Simulation summary

Within HSE06, Cd2SnSiAs4 [I-42m] is found to have a volume of 26.1 Å³ per atom.